DFT results

compound	symmetry	functional	highest phonon frequency ω_max [1/cm]	centroid of the phonon DOS [1/cm]	Debye temperature θ_D from the average phonon frequency [K]	largest phonon DOS gap [1/cm]	zero-point energy [meV atom⁻¹]	specific heat at constant volume at 298 K [J/(g K)]
tetragonal In8IrLa2	P4/mmm	r²SCAN	177	102	195	0	18.9	0.193